formula & space group & system & theory & remark & result \\
\hline
bare (001) surface of C54-TiSi₂ & - & surface Ti atom (bonded to 8 Si, and to O of the adsorbate; 0.1 Å above the adsorbate-free surface's top heavy atom; one of 2 alike) beside intact adsorbed Si(OEt)4, coverage 0.64 per nm² & RPBE ΔSCF on r2SCAN+rVV10 geometries & its lab check passed, but had no case like this; the thin slab distorts; the surface is metastable, as it has a lower form; its calibration, in a metal, may not carry over & binding energy of the Ti 2p3/2 photoemission line (zero at the Fermi level, calibrated using one measured line) 454.17 eV \\
one Cd atom on free-standing monolayer 1T-PtS2 with two S vacancies, one in each face and as close as they can be & - & - & RPBE on r2SCAN+rVV10 geometries & not checked against measurements; the empty opening is metastable; assumes that the spin changes freely & barrier to cross the sheet from its landing position 1.23 eV; through-sheet diffusion barrier from the deepest site 1.43 eV \\
NH₂/NH-terminated a-Si₃N₄ (4.3 NH₂ nm⁻², 4.3 NH nm⁻²) & - & etch step (*N)2(*NH)SiF + HF(g) + H2O(g) → (*N)2SiF2 + *NH2 + H2O(g) (HF breaking the Si-N back bond (to *NH), with H2O as the proton's relay), at the Si that starts bonded to F at 1.61, N at 1.70, N at 1.78 and N at 1.82 Å, whose 1.70 Å bond breaks, 1.16 nm² cell & r2SCAN+rVV10 & its edge-sharing tetrahedra may be unusually reactive; one patch of a glass that a learned potential made; one site of one small amorphous model; the surface is metastable, as it has a lower form & ZPVE term in ΔEr (sep. reactants → sep. products) 0.11 eV \\
amorphous indium gallium zinc oxide with an atomic ratio of In:Ga:Zn = 5:1:6 & - & O atom (bonded to 2 In and 2 Zn; 3.64 Å from the defect) (the higher in coupling of 2 such) at an O vacancy with one H 3.2 Å away (charge -1; as H on metal; the missing O was bonded to 1 In, 1 Ga and 1 Zn; the metals nearest to the vacant site are In at 1.7 Å, In at 2.0 Å, In at 2.3 Å, Zn at 2.3 Å and Zn at 3.7 Å) & LAK on r2SCAN geometries & such values missed their lab check; a learned potential made the glass; the structure isn't a minimum in HSE06; metals trap two of the electrons, and in HSE06 such forms are almost never as stable as charge +1 & ¹⁷O quadrupolar coupling constant C_Q -3.07 MHz \\
clean m-HfO₂(-111) & - & C atom (bonded to 3 H and N; one of 4 alike) of intact adsorbed Hf(NEtMe)4, coverage 0.76 per nm² & r2SCAN ΔSCF on r2SCAN+rVV10 geometries & not checked against measurements & C 1s CLS referenced to C bonded to 3 H and N in free Hf(NMeEt)4, average of 4 like atoms -0.69 eV; initial-state part of the C 1s shift relative to C bonded to 3 H and N in gaseous Hf(NEtMe)4, a mean over 4 such atoms 0.45 eV; C 1s core-level shift, final-state (screening) term, referenced to the average over 4 C bound to 3 H and N in gaseous TEMAH -1.14 eV \\
amorphous SiO₂ terminated with free OH groups at 1.4 per nm² & - & etch step (*O)3Si(OH) + HF(g) → (*O)2SiF(OH) + *OH (HF breaking the Si-O back bond), at the Si that starts bonded to O at 1.62, O at 1.63, O at 1.65 and O at 1.66 Å, whose 1.66 Å bond breaks, 1.45 nm² cell & HSE06-D3(BJ)//r2SCAN+rVV10 with a ωB97M-V cluster correction & r2SCAN+rVV10 missed its lab check on barriers; one patch of a glass that a learned potential made; one site of one small amorphous model; the surface is metastable, as it has a lower form & Ea (from the adsorbed state) 0.84 eV \\
zinc-blende GaAs & F-43m & interstitial Ir, charge -1, atom: As with 4 Ga at 2.41 to 2.79 Å and 1 Ir at 2.48 Å, 2.5 Å from the defect & r2SCAN ΔSCF & such values missed their lab check; one k-point can split like atoms by about 0.3 eV & As 3d core-level shift (CLS) referenced to the ideal bulk crystal -0.44 eV; initial-state contribution to the As 3d core-level shift relative to the perfect crystal -0.31 eV; final-state contribution to the As 3d core-level shift relative to the perfect crystal -0.13 eV \\
the reaction Co(CH2CHCH2)(CO)3(g) + 4 SiH3Cl(g) → CoSi2(s) + 2 SiCl2(g) + 3/2 C2H2(g) + 3 CO(g) + 7 H2(g) & - & - & r2SCAN+rVV10//rev-vdW-DF2 & this method missed its lab check, putting depositions too far uphill & reaction energy without zero-point or thermal corrections 7.86 eV; ΔG_rxn (200 °C, each gas at 1 bar) 1.90 eV; ΔG_rxn (300 °C, each gas at 1 bar) 0.82 eV; ΔG_rxn (400 °C, each gas at 1 bar) -0.27 eV \\
a free-standing (0001) film of 6 cation layers cut from wurtzite (P63mc) AlN & - & 2×2 cell, with 1 × (OH⁻ added on the positive face and H⁺ added on the negative face) per 33 Å² cell & r2SCAN on r2SCAN+rVV10 geometries & not checked against measurements; unsure, as the film's gap is nearly or fully closed in r2SCAN+rVV10; includes the effect of the field from its faces' net charge; it may have no barrier to the lower form; only metastable & slab energy in excess of the bulk crystal and free H₂O at 0 K, divided by the total area of both surfaces 2.318 J/m^2; 0 K formation energy E_form relative to wurtzite bulk (P63mc) and H₂O(g) 401.7 meV per cation \\
Ru(0001), with a quarter layer of O in hcp hollows (2×2) & - & recoil ejection of O from the surface, kick 25° from the outward normal at a random open azimuth to the O atom, which has 3 O-Ru bonds to the surface and is outermost, 1.01 nm² cell at 0 K & r2SCAN molecular dynamics & this method missed its lab check on differences between elements' cohesive energies; a weaker kick sends it skimming sideways, and might free it in the end; from the kinematics of one elastic head-on hit from behind, so not a sputtering threshold & minimum He ion energy needed to transfer the threshold recoil energy 11.6 eV; minimum Ne ion energy needed to transfer the threshold recoil energy 7.52 eV; minimum Ar ion energy needed to transfer the threshold recoil energy 9.08 eV; minimum Kr ion energy needed to transfer the threshold recoil energy 13.8 eV; minimum Xe ion energy needed to transfer the threshold recoil energy 19.1 eV; min. e-beam energy for threshold recoil 51.5 keV \\
alpha-alumina & R-3c & Ga–La complex (Ga_Al–La_Al), charge +2, spin 1, about C1 symmetry, nucleus: O with 3 Al at 1.87 to 1.99 Å, with the most spin & HSE06 & - & net p-electron spin within the atom's projector augmented-wave sphere 0.523 electrons \\
reaction Ni(PF3)* → Ni* + PF3* on Ni-terminated δ-Ni2Si(100) (axes b < a < c) precovered with 1.9 PF3 per nm² & - & 1.05 nm² cell & optB88-vdW//rev-vdW-DF2 & the same calculation in rev-vdW-DF2 missed its lab check on clean surfaces' barriers & activation barrier relative to the adsorbed reactant 0.91 eV; Ea,rev (from separately adsorbed products) 0.89 eV \\
H-occupied O vacancy in amorphous In-Ta oxide with In:Ta = 5:1 & - & mean over sites, Fermi level at the conduction band minimum, against ½O2 and ½H2 & HISS & a learned potential made the glass; not checked against measurements; single trapped electrons weren't searched, and may be lower in hybrids; at some sites another trap is over 1 eV lower & defect formation energy E^f[X^q] for q = -1 4.64 eV \\
polar orthorhombic (Pca21) HfO2 with Y on 6.25% of the cation sites and compensating vacancies on 1.56% of the O sites & - & (111) film at +3% biaxial strain, one quasi-random Hf30Y2O63 cell, lowest unconstrained path found for polarization reversal in 32 formula units & r2SCAN+rVV10 & not checked against measurements & ferroelectric switching energy barrier 21.0 meV per formula unit \\
bare Mo(110) & - & Si atom (bonded to 2 H and 2 N, and to 2 Mo of the surface) of intact adsorbed SiH2(NMe2)2, coverage 0.89 per nm² & r2SCAN ΔSCF on r2SCAN+rVV10 geometries & not checked against measurements & core-level Si 2p3/2 binding-energy shift (relative to Si bonded to 2 H and 2 N in gaseous SiH2(NMe2)2, after adding the adsorbate-free surface's work function) -1.15 eV; initial-state part of the Si 2p3/2 shift (relative to Si bonded to 2 H and 2 N in gaseous SiH2(NMe2)2, after adding the adsorbate-free surface's work function) 1.73 eV; final-state (screening) part of the Si 2p3/2 shift (relative to Si bonded to 2 H and 2 N in gaseous SiH2(NMe2)2, after adding the adsorbate-free surface's work function) -2.88 eV \\
the reaction Ta(CH3)3Cl2* → Ta(CH2)(CH3)2Cl2* + H* on Si-terminated TaSi2(10-12) precovered with 3.9 N(CH3)2 per nm² & - & 1.53 nm² cell & harmonic transition-state theory on rev-vdW-DF2 & this method missed its lab check on clean surfaces' barriers; the surface itself rearranges; the layer rearranges into a higher form than its reference, and a lower one may exist; getting through the layer probably has a higher barrier; may be too fast, as any rise to the separated fragments isn't counted & log10 kf(200 °C) in s⁻¹ -9.0; log10 kf(300 °C) in s⁻¹ -6.0; log10 kf(400 °C) in s⁻¹ -3.9; log10 of the reactive sticking probability at 300 °C, assuming no blocking by the layer -19.5 \\
NiSi2 & Fm-3m & Os migration by the vacancy mechanism, on Ni's site, paired with a vacancy of Ni & RPBE on r2SCAN geometries & not checked against measurements; activation energies built on it missed their lab check & barrier to long-range 3D migration 3.95 eV; highest saddle-point energy for solute jumps, relative to the most stable solute–vacancy pair 3.95 eV \\
dicarbonyl(cyclopentadienyl)cobalt adsorbed on bare copper (100) & - & coverage 0.99 per nm², intact & r2SCAN+rVV10 & this method missed its lab check; partly dissociated, with a bond stretched by over 18% & electronic adsorption energy ΔE_ads, exothermic negative -2.07 eV \\
ZB Zn₀.₆₇Mg₀.₃₃O containing aluminum dopants on 4.17% of cation sites and compensating cation vacancies at a site fraction of 2.08% & - & stress-free, one quasi-random Zn29Mg16Al2O48 cell & r2SCAN+rVV10 & - & O effective coordination number 3.8; mean bond distance of O to its bonded neighbours 1.951 angstrom \\
titanium nitride & Fm-3m & fluorine atoms randomly occupying nitrogen lattice sites, 12.0 per 100 lattice sites, or 24% of the N sites & r2SCAN on PBEsol geometries & - & approximate relative contribution of titanium to the PDOS at EF 93 %; approximate relative contribution of nitrogen to the PDOS at EF 5 %; approximate relative contribution of fluorine to the PDOS at EF 2 % \\
ZnF₂(110) & - & ligand transfer F* + Zn(CH3)2 → CH3* + ZnF(CH3), which hands CH3 to a top Zn atom (originally bonded to 5 F), 1.65 nm² cell & transition-state theory on rev-vdW-DF2//r2SCAN+rVV10 & r2SCAN+rVV10 missed its lab check on barriers; the products lie above the transition state & log10(rate/s⁻¹) per free site, from the gas at 1 Torr and 250 °C 4.6; log10(rate/s⁻¹) per free site, from the gas at 1 Torr and 350 °C 4.1; log10 of the surface reaction rate constant in s⁻¹ at 150 °C, from the adsorbed state 10.1; log10 of the surface reaction rate constant in s⁻¹ at 250 °C, from the adsorbed state 10.5; log10 of the surface reaction rate constant in s⁻¹ at 350 °C, from the adsorbed state 10.7 \\
amorphous indium gallium zinc oxide with an atomic ratio of In:Ga:Zn = 2:1:1 & - & O atom (bonded to 2 In, 1 Ga and 1 Zn; 3.25 Å from the defect) at an O vacancy with one H 3.4 Å away (charge -1; as H on metal; the missing O was bonded to 3 In and 1 Zn; the metals nearest to the vacant site are Ga at 1.6 Å, In at 1.7 Å, In at 2.4 Å, Zn at 3.0 Å and In at 3.6 Å) & r²SCAN & not checked against measurements; a learned potential made the glass; metals trap two of the electrons, and in HSE06 such forms are almost never as stable as charge +1; without the cell's charged background, about 0.2 eV higher per unit of positive charge; with the core hole its sign may differ & initial-state O 1s core-level shift (CLS) from the mean O binding energy in the defect-free film -0.05 eV; ΔEB(O 1s, initial state) with respect to the same site in the defect-free cell -0.15 eV \\
aqueous etch step in which water, assisted by NH₃, cleaves the Si-Si bond of the Si cluster model SiH₂(OH)-SiH₃ & - & 3 further explicit waters, etchant at 1 mol/L, associative path & ωB97M-V/SMD//B3LYP-D4 & this method missed its lab check & free energy of activation ΔG_act (25 °C, max. rise from reactants or any prior minimum) 53.4 kJ mol⁻¹; log10 of the pseudo-first-order Eyring rate constant per bond in s⁻¹ at 25 °C and 1 mol/L etchant 3.4; log k2 (Eyring, per bond, k2 in M⁻¹ s⁻¹, 25 °C, infinite dilution) 3.4 \\
reaction Si2Cl6* → 2 SiCl3* on Co/Si-terminated CoSi(100) precovered with 6.8 Cl per nm² & - & 1.17 nm² cell & optB88-vdW//rev-vdW-DF2 & the same calculation in rev-vdW-DF2 missed its lab check on clean surfaces' barriers; the layer rearranges into a higher form than its reference, and a lower one may exist; only an estimate, as no saddle converged & activation barrier relative to the adsorbed reactant 3.77 eV; transition-state energy referenced to the vapour-phase reactant 3.10 eV \\
hydroxylated anatase TiO₂ (001) facet with 4.7 singly coordinated OH groups per nm² & - & C atom (in C4H9O; bonded to O and 3 C) of the adsorbed product of the step OH* + tBuOH → OtBu* + H2O, coverage 0.78 per nm² & r2SCAN ΔSCF on r2SCAN+rVV10 geometries & not checked against measurements; the real surface's full reconstruction is left out; the product may have lower forms & core-level C 1s binding-energy shift (relative to C bonded to O and 3 C in gaseous tBuOH) -0.40 eV; initial-state part of the C 1s shift (relative to C bonded to O and 3 C in gaseous tBuOH) 1.00 eV; final-state (screening) part of the C 1s shift (relative to C bonded to O and 3 C in gaseous tBuOH) -1.40 eV \\
bond scission in adsorbed CH₃CH(CH₃)NH₂ yielding CH₃CH(CH₃)NH* + H* on the Ni/Si termination of NiSi(010) (Miller indices for b < a < c) & - & - & harmonic transition-state theory on optB88-vdW//rev-vdW-DF2 & the same calculation in rev-vdW-DF2 missed its lab check on barriers & log10 kf(200 °C) in s⁻¹ 7.5; log10 kf(300 °C) in s⁻¹ 8.4; log10 kf(400 °C) in s⁻¹ 9.1; log10 of the reverse rate coefficient in s⁻¹ per surface site at 300 °C, for unit coverages of the reacting species 4.6; log10 of the reaction probability per incident gas molecule at 300 °C 0.0 \\
4H-silicon carbide & - & Sc substitutional on C, 4H polytype, hexagonal (h) C site, charge +3, 2 unpaired electrons, Sc relaxed off the site, like an interstitial beside a vacancy, no free-carrier scattering, averaged over directions & PBEsol (partly with r2SCAN force constants) + T-matrix and Boltzmann transport & the same calculation in r2SCAN missed its lab check on dopants that give free carriers; the defect's scattering is probably a little low; leaves out scattering by the defect's spin or reorientation; from a small supercell, whose images affect the defect strongly & defect concentration at which κ_latt(300 K) is 10% below its defect-free value 1.1e+18 cm^-3; defect concentration at which κ_latt(300 K) is 50% below its defect-free value 2.5e+19 cm^-3 \\
substitutionally Hf-doped MgZnO₂ (Pmc21), Hf_Mg on 3.12% of the Mg sites, 6.6×10²⁰ cm⁻³ & - & ordered alloy, periodic array of neutral dopants, at the undoped r2SCAN lattice, no spin-orbit coupling & r²SCAN & not checked against measurements & EF relative to the CB edge (undoped host, rigid bands, equal number of added electrons) 1.096 eV; Fermi-level density of states N(EF) for the same number of electrons in rigid host bands 2.3e+21 per eV per cm³ \\
amorphous indium gallium zinc oxide with an atomic ratio of In:Ga:Zn = 4:2:3 & - & O atom (bonded to 2 In and 2 Zn; 3.38 Å from the defect) at an O vacancy with one H 3.4 Å away (charge -1; as H on metal; the missing O was bonded to 1 In, 1 Ga and 2 Zn; the metals nearest to the vacant site are In at 1.4 Å, In at 2.1 Å, In at 2.1 Å, Zn at 3.0 Å and Ga at 3.4 Å) & LAK on r2SCAN geometries & such values missed their lab check; a learned potential made the glass; metals trap two of the electrons, and in HSE06 such forms are almost never as stable as charge +1 & ¹⁷O quadrupolar coupling constant C_Q -1.78 MHz \\
reduced-density amorphous InGaZnO₄ (ρ = 5.24 g cm⁻³) & - & O atom (neighbours Zn at 1.98 Å (which has 4 O), In at 2.15 Å (4 O), In at 2.20 Å (5 O), In at 2.42 Å (6 O)), defect-free, quenched sample 5, rearranged to a lower form, 1 eV broadening, energy scale calibrated to ZnO's measured peak & LAK with a full core hole on r2SCAN geometries & such values missed their lab check; a learned potential made the glass & oxygen K-edge XAS onset (0.25 Mb cross-section threshold) 531.14 eV; center of mass of the O K-edge XAS spectrum between 528 and 548 eV 538.23 eV; location of the 1st of 3 maxima in the O K-edge absorption cross-section 532.5 eV; O K-edge XAS peak position (peak 2 of 3) 536.9 eV; O K-edge XAS peak energy E_peak (3rd of 3) 544.0 eV \\
one Cl atom replacing one O atom in amorphous In-Ga-Zn oxide (In:Ga:Zn atomic ratio 4:1:1) & - & at an O site originally bonded to Zn at 1.96 Å, In at 2.09 Å, In at 2.14 Å, In at 2.20 Å & HISS & a learned potential made the glass; not checked against measurements; one site in one model; includes a lasting rearrangement of the glass & Fermi level, counted upwards from the conduction band minimum, at which the ion takes two electrons and parts into a neutral O vacancy and a distant ion (charge +1) 0.68 eV \\
CHC overlayer on the Al/Cu-terminated η2-CuAl(001) surface, indexed with b < c < a & - & 1.23 nm² cell & rev-vdW-DF2 & the surface itself rearranges & Φ at 9.7 adsorbates per nm² 3.36 eV; Bader net charge per adsorbed species (mean) at 9.7/nm² -1.35 e; Φ at 10.6 adsorbates per nm² 3.48 eV; Bader net charge per adsorbed species (mean) at 10.6/nm² -1.30 e \\